formula, system, method, remark, solute contribution to the specific grain boundary resistance [fΩ m²], area-normalized resistance [fΩ m²], ⟨R⟩ for electrons impinging from the (1 -4 1) grain [%], ⟨R⟩ for electrons impinging from the (-11 -4 5) grain [%], area-normalized Landauer conductance [×10¹⁵ S/m²]
"fcc-Ir bicrystal with interstitial C at the asymmetric Σ27 (1 -4 1)/(-11 -4 5) interface, 35.4° misorientation", "MLIP stability rank 18/148 (rank 1 most stable), solute coverage 1.06 atoms/nm²", PBEsol + Landauer transport, the same calculation in r2SCAN missed its lab check on pure metals' clean boundaries, 0.012, 0.622, 56.4, 55.7, 0.9010